Simulation summary

According to r2SCAN, CoU (space group I2₁3) has an interband ε2 (0.5 eV) of 87, an interband ε2 (0.75 eV) of 68, an interband ε2 (1 eV) of 59, an interband ε2 (1.25 eV) of 54, an interband ε2 (1.5 eV) of 51 and an interband ε2 (2 eV) of 44.
At the r2SCAN level, Ca₃O₈Ta₂ (space group Cmce) shows an electrons per atom (filled shells, Ta 5d) of 2.5, a band centre from the valence band top (filled shells, Ta 5d) of -2.76 eV, an electrons per atom (filled shells, O 2p) of 5.0 and a band centre from the valence band top (filled shells, O 2p) of -1.70 eV.
According to r2SCAN, Mg3Rh2Pt (space group P4/mmm) has a mean Bader basin volume (Mg) of 5.1 Å³, a mean Bader basin volume (Rh) of 24.2 Å³ and a mean Bader basin volume (Pt) of 25.8 Å³.
According to r2SCAN+U, NiGa2O4 (space group Imma) has a mean Bader basin volume (Ni) of 11.0 Å³, a mean Bader basin volume (Ga) of 6.9 Å³ and a mean Bader basin volume (O) of 11.9 Å³.
According to r2SCAN, As₂NZr₆ (space group C2/m) has a quadrupole coupling size (N) of 0.610 MHz and a highest NQR line (N) of 0.563 MHz.
According to r2SCAN+rVV10, anti-Ruddlesden-Popper Ba₄OSb₂ has a mean Bader charge (Ba) of 1.32 e, a mean Bader charge (Sb) of -1.91 e and a mean Bader charge (O) of -1.48 e.
According to r2SCAN, FeLaSb₂ (space group Pmma) has a formation energy of -0.70 eV per atom.
At the r2SCAN level, Hf₃Rh₄Si₄ (space group Immm) shows an elastic constant (C44) of 93.6 GPa, an elastic constant (C55) of 100 GPa and an elastic constant (C66) of 122 GPa.
According to r2SCAN, AgGe₂Y (space group P2₁/m) has an electrons per atom (filled shells, Ge 4p) of 3.0 and a band centre from the Fermi level (filled shells, Ge 4p) of -3.72 eV.
At the r2SCAN+rVV10 level, I₅SbSr₄ (space group C2/m) shows a formation energy of -1.81 eV per atom.
According to r2SCAN, Co₂Hf₅PdZr₂ (space group P4/mbm) has a mean Bader charge (Hf) of 0.94 e, a mean Bader charge (Zr) of 0.78 e, a mean Bader charge (Co) of -2.17 e and a mean Bader charge (Pd) of -1.90 e.
According to r2SCAN, BCaPd₂Pt (space group P4/mmm) has an absorption of a small sphere in water (400 to 700 nm) of 21 μm²/μm³ and an absorption of a small sphere in water (700 to 1350 nm) of 7.2 μm²/μm³.
According to r2SCAN, GaIr₅Nb₄ (space group Pmmm) has a volume of 15.6 Å³ per atom.
According to r2SCAN, YHg3 (space group P63/mmc) has a resistivity times mean free path along worst axis of 14.4 ×10⁻¹⁶ Ω m².
According to r2SCAN+rVV10, Cl₃H₂Sc (space group P6₃/mmc) has an energy above hull of 62 meV/atom, a cohesive energy of 3.75 eV/atom and a density of 1.89 g/cm³.
According to r2SCAN, Ca₂NbO₆Y (space group P2₁/c) has a shear modulus of 81.0 GPa, a Young's modulus of 206 GPa, a Poisson ratio of 0.27, a density of 4.55 g/cm³, a hydrostatic bulk modulus of 150 GPa and a universal anisotropy index of 0.17.
At the r2SCAN level, Au₃Pt (space group R-3m) shows a colour CIELAB (L*) of 83, a colour CIELAB (a*) of 0.00, a colour CIELAB (b*) of 6 and a colour CIELAB (C*) of 6.
At the r2SCAN+rVV10 level, ordered Hg₀.₅Cd₀.₅S (space group P2₁/m) (remark: elastically unstable) shows an elastic constant (C11) of 43.9 GPa, an elastic constant (C12) of 24.7 GPa, an elastic constant (C13) of 12.1 GPa, an elastic constant (C22) of 57.9 GPa, an elastic constant (C23) of -7.8 GPa and an elastic constant (C33) of 26.5 GPa.
According to r2SCAN, B₂MoO₉Pr₂ (space group P-1) (remark: 4f levels left out) has a computed band gap of 3.59 eV.
According to r2SCAN+rVV10, Ba4As2O (space group I4mm) has a shear modulus of 20.5 GPa, a Young's modulus of 53.0 GPa, a Poisson ratio of 0.29, a density of 5.22 g/cm³, a hydrostatic bulk modulus of 42.0 GPa and a universal anisotropy index of 0.13.
According to r2SCAN + SOC, Cl₃FrGe (space group R3m) has a valence spin splitting of 3 meV, a valence spin splitting coefficient α of 0.21 eV Å, a conduction split off energy of 0.15 eV, a conduction spin splitting of 42 meV and a conduction spin splitting coefficient α of 0.68 eV Å.
According to r2SCAN + SOC, Cu₂LaO₄Y (space group P-3m1) has a valence spin splitting of 0.00 meV, a valence spin splitting coefficient α of 0.00 eV Å, a conduction spin splitting of 0.00 meV and a conduction spin splitting coefficient α of 0.00 eV Å.
According to r2SCAN, Co₄In₆Sr (space group Fmm2) has a computed band gap of 0.00 eV.
At the r2SCAN+rVV10 level, Br₆Cd₂HgIn₂ (space group P2/m) shows a plasma frequency of 1.62 eV, a rms Fermi velocity of 9.07 ×10⁵ m/s, a resistivity times mean free path of 180 ×10⁻¹⁶ Ω m², a lowest plasma frequency of 0.51 eV, a highest plasma frequency of 2.70 eV and a resistivity times mean free path along best axis of 67.1 ×10⁻¹⁶ Ω m².